Simulation summary

We ran rVV10 on Sb substituting for Sn (site 2 of 2) in Ti2Sn3Se10 [P-1] (1 in 6) and found that its D(E) averaged from about 0.4 eV below to about 0.4 eV above E_F is 0.404 states/eV per atom.
We ran BLYP on Ir substituting for Co in TiCo4Pt [F-43m] (1 in 16) (remark: doubtful) and found that its D(E) averaged from about 0.4 eV below to about 0.4 eV above E_F is 1.317 states/eV per atom, its spin polarisation near the Fermi level is -60.52 %, its net spin magnetization integrated over the cell is 21.16 μB and its highest spin magnetic moment among all atomic sites is 1.497 μB.
When a (100)-oriented surface of Bi2F2OSr2Ti2 [I4/mmm, No. 139] (thickness t = 4.1 Å) is calculated with HISS+SOC, the theoretical band gap is 0.5 eV.
When SrPd2In [P63/mmc] is calculated with HSE12, the D(E) averaged from about 0.4 eV below to about 0.4 eV above E_F is 0.368 states/eV per atom.
We ran vdW-DF-cx on Ca3MgO4 [Cmmm, No. 65] and found that its average volume per atom is 13 Å^3/atom.
When a (11-20)-oriented surface of ordered Mg0.4Cd0.6Se0.6Te0.4 [R3m, No. 160] (thickness t = 8.8 Å) is calculated with HSE06, the theoretical band gap is 2.4 eV.
When PdPt3Sn8 [Pm-3m, No. 221] is calculated with PBEsol, the heat of formation is -0.5 eV per atom.
We ran PBEsol+U on S-site Br (BrS) (site 2 of 2) in Cu2MgS3SeSi [Cm, No. 8] (1 out of 12) and found that its net spin magnetization integrated over the cell is 0.998 μB and its highest spin magnetic moment among all atomic sites is 0.231 μB.
We ran LDA (VWN) on V3Te2 [Fmmm] and found that its D(E) averaged from about 0.4 eV below to about 0.4 eV above E_F is 0.741 states/eV per atom.
When a neutral Mo vacancy (site 3 of 3) in TaMo3S7Te [P3m1] (36-atom cell) is calculated with rVV10 (remark: doubtful: the average over energy may be far from the value at the Fermi level itself, and can even change the other way), the D(E) averaged from about 0.4 eV below to about 0.4 eV above E_F is 0.423 states/eV per atom.
When ordered Cd0.6Zn0.4S0.2Se0.8 [R3m, No. 160] is calculated with Stillinger-Weber (force field), the C44 is 26.53 GPa, the Poisson's ratio from the Hill-averaged bulk and shear moduli is 0.276, the speed of sound (longitudinal, polycrystalline) is 4.361 km s⁻¹, the v_t (polycrystal) is 2.427 km s⁻¹ and the θ_D from elastic constants is 275.1 K.
When a (11-20)-oriented surface of ordered In0.75Ga0.25As0.25Sb0.75 [R3m, No. 160] (thickness t = 4.5 Å) is calculated with SevenNet-l3i5 (machine-learned potential), the surface energy is 0.3 J/m^2.
When a (010)-oriented surface of Cs2F4O2W [C2/m, No. 12] (thickness t = 12.3 Å) is calculated with PBEsol, the E_vac − E_CBM is 3.3 eV.
We ran r2SCAN on a neutral vacant Si site (VSi) in AuCu4Si [C2/m, No. 12] (supercell of 24 atoms) (remark: doubtful) and found that its D(E) averaged from about 0.4 eV below to about 0.4 eV above E_F is 0.283 states/eV per atom.
We ran r2SCAN on Cd-site Ti (TiCd) in CCdN2 [R-3m, No. 166] (1 out of 16) and found that its substitution energy E_sub is -1.8 eV.
We ran MACE-MPA-0 (machine-learned potential) on Al3As2GaIn2P4 [Cm, No. 8] and found that its speed of sound (longitudinal, polycrystalline) is 5.686 km s⁻¹, its v_t (polycrystal) is 3.005 km s⁻¹ and its θ_D from elastic constants is 349.5 K.
When a neutral vacant Se site (VSe) (site 1 of 2) in HfInSe2 [R3m, No. 160] (supercell of 28 atoms) is calculated with AM05, the D(E) averaged from about 0.4 eV below to about 0.4 eV above E_F is 0.453 states/eV per atom.
We ran HSE06 on Hf2N5NbZr2 [I4mm, No. 107] (remark: doubtful: it includes the strain energy of another functional's geometry) and found that its heat of formation is -1.7 eV per atom.
We ran PET-OMat-S (machine-learned potential) on a (100)-oriented surface of orthorhombic GeNi [Pnma, No. 62] (thickness t = 10.6 Å) and found that its surface energy is 1.6 J/m^2.
When Al2C2CrNb3 [P3m1, No. 156] is calculated with r2SCAN, the unit-cell edge length a is 3.052 Å and the lattice parameter c is 13.56 Å.
When a neutral vacant Sc site (VSc) (11-fold site) in Ir2PtSc4 [R-3m, No. 166] (28-atom cell, μ_i = μ_i(pure element)) is calculated with PET-OMAD-S (machine-learned potential), the E_f is 3.1 eV.
When Cu-site Li (LiCu) in η-Cu2OTi4 (1 out of 8) is calculated with r2SCAN, the D(E) averaged from about 0.4 eV below to about 0.4 eV above E_F is 0.652 states/eV per atom, the spin polarisation near the Fermi level is -16.49 %, the net spin magnetization integrated over the cell is 7.079 μB and the highest spin magnetic moment among all atomic sites is 0.468 μB.
We ran OFR2 on Cu6PdRh [P4/mmm, No. 123] and found that its D(E) averaged from about 0.4 eV below to about 0.4 eV above E_F is 0.698 states/eV per atom.
When the (10-11) surface of Fe8Al3 [R-3m] (3.4 Å film) is calculated with EAM (force field), the surface energy is 1.7 J/m^2.
We ran MEAM (force field) on NiPd2 [I4/mmm, No. 139] (remark: without LO-TO splitting) and found that its highest optical phonon frequency at Γ is 218 1/cm.
We ran r2SCAN+D3(BJ) on O-site N (NO) (next to 3 Mg and 1 Zn) in ordered Mg0.5Zn0.5O [Pmc2_1, No. 26] (1 out of 16) and found that its substitution energy E_sub is 5.7 eV.
We ran LDA on ordered Mg0.5Cd0.5Se0.75Te0.25 [C2, No. 5] and found that its heat of formation is -0.8 eV per atom.
When W-site Hf (HfW) in alpha-O3W [P4/nmm, No. 129] (doped with 25% hafnium) is calculated with HSE06 (remark: doubtful: the cells may be in different spin or electronic states, so their differences needn't come from the stated change), the theoretical max. energy gap near E_F is 2.181 eV. When O3W (P21/c) is measured, the band gap is 2.7 eV (n-type).
When CoFe8PdPt6 [P-1, No. 2] is calculated with PBEsol, the net magnetic moment μ is 1.6 μB/atom.
When the (001) surface of B19 VPt [Pmma] (4.7 Å film) is calculated with HSE06, the theoretical band gap is 0.0 eV.
We ran r2SCAN on Se-site Cl (ClSe) (next to 2 Ga and 2 In) in ordered In1.5Ga1.5Se4 [R-3m, No. 166] (1 out of 16) and found that its D(E) averaged from about 0.4 eV below to about 0.4 eV above E_F is 0.297 states/eV per atom.
We ran r2SCAN+rVV10 on As4CaCo6 [P-6m2, No. 187] and found that its D(E) averaged from about 0.4 eV below to about 0.4 eV above E_F is 0.657 states/eV per atom.